Within DFT-HSE06, Na₃AgMg₄(PO₄)₄·4H₂O (space group P1, no. 1) is found to have a formation energy of -2.04 eV/atom.

A (010) slab of Ti₂ZnN (space group Cmcm, no. 63) was studied in DFT-r2SCAN, where its surface energy σ equals 1.75 J m⁻².